Computed values

crystal; symmetry; theory; result
K2Ti2Sn2O7; P-3m1; DFT-r2SCAN; energy separation between the two highest valence bands 1.48 eV
AgCu₂F₈ (silver copper fluoride); I222, No. 23; DFT-HSE06; largest unsigned sphere-projected magnetic moment among silver sites 0.66 Bohr magnetons
Ba2Rh3O8; C2/m; DFT-r2SCAN; total magnetic moment per atom 0.00 Bohr magnetons per atom
RbTlSe (rubidium thallium selenide); P3m1, No. 156; r2SCAN+rVV10; energy separation between the two highest valence bands 0.60 eV
K2CdTe2; Ibam; r2SCAN+rVV10; "formation energy relative to the convex hull 0.0 meV/atom; atomisation energy per atom 2.66 eV per atom; mass density 3.96 g/cm3; ΔH_f (incl. SOC) -1.020 eV per atom"
HgGeSe; P21/m; r2SCAN+rVV10; "elastic tensor component C44 5.2 GPa; elastic tensor component C55 5.7 GPa; elastic tensor component C66 35.6 GPa; elastic tensor component C15 2.5 GPa; elastic tensor component C25 1.8 GPa; elastic tensor component C35 -1.3 GPa"
As₂I₄ (diarsenic tetraiodide); P1̄, No. 2; r2SCAN+rVV10; "first-neighbor distance r(As–As) 2.49 Å; closest As–I contact distance 2.59 Å"
SrGa4Sn4; P42/nmc; DFT-r2SCAN; "plasma frequency ω_p 3.86 eV; Fermi-surface rms average of v_F 6.34 ×10⁵ m/s; ρ_0λ product 23.2 ×10⁻¹⁶ Ω m²; plasma frequency along the direction where it is lowest 3.79 eV; highest plasma frequency ω_p in any direction 4.01 eV; ρ_0λ along the best axis 22.2 ×10⁻¹⁶ Ω m²"